When a complex of C incorporated on the Al sublattice and interstitial O in corundum (aluminum(III) oxide) (charge +2, spin 1/2, about C1 symmetry, nucleus: O with 1 O at 1.40 Å and 3 Al at 1.93 to 2.09 Å, 3.22 Å from the atom with the most spin) is calculated with r2SCAN on HSE06 geometries (remark: in a test radical the isotropic part was over 25% off the all-electron value), the isotropic ¹⁷O hyperfine constant A_iso is -7.73 MHz and the A_dip(¹⁷O) (A∥ = A_iso + 2A_dip) is -8.50 MHz.
We ran r2SCAN on HSE06 geometries on C incorporated on the O sublattice in alpha-quartz silicon(IV) oxide in P3₂21 (charge 0, spin 1, about C1 symmetry, nucleus: O with 2 Si at 1.61 to 1.62 Å, 2.79 Å from the atom with the most spin) (remark: in a test radical the isotropic part was over 25% off the all-electron value) and found that its isotropic ¹⁷O hyperfine constant A_iso is -2.33 MHz and its A_dip(¹⁷O) (A∥ = A_iso + 2A_dip) is -2.43 MHz.
We ran HSE06 on an interstitial Cu atom in monoclinic hafnium(IV) oxide in P2₁/c (charge 0, spin 1/2, about C1 symmetry, nucleus: O with 4 Hf at 2.09 to 2.30 Å and 1 Cu at 2.20 Å, 2.2 Å from the atom with the most spin) (remark: this charge is never the stable one) and found that its isotropic ¹⁷O hyperfine constant A_iso is -52.4 MHz, its A_dip(¹⁷O) (A∥ = A_iso + 2A_dip) is -10.4 MHz, its ¹⁷O nuclear quadrupole coupling e²Qq/h is 1.30 MHz, its EFG asymmetry (V_xx − V_yy)/V_zz is 0.37, its Voronoi spin population of the atom is 0.075 electrons and its l = 0 projected spin population in the atom's PAW sphere is 0.006 electrons.
When vanadium incorporated on the Ga sublattice in indium gallium zinc oxide in P2/m (Ga and Zn ordered in rows, charge +1, spin 1/2, about Cs symmetry, nucleus: O with 1 V at 1.71 Å and 2 Zn at 2.05 Å, 1.71 Å from the atom with the most spin) is calculated with HSE06, the isotropic ¹⁷O hyperfine constant A_iso is 8.05 MHz, the A_dip(¹⁷O) (A∥ = A_iso + 2A_dip) is 1.73 MHz, the ¹⁷O nuclear quadrupole coupling e²Qq/h is 2.20 MHz, the EFG asymmetry (V_xx − V_yy)/V_zz is 0.07, the Voronoi spin population of the atom is -0.047 electrons and the l = 0 projected spin population in the atom's PAW sphere is -0.001 electrons.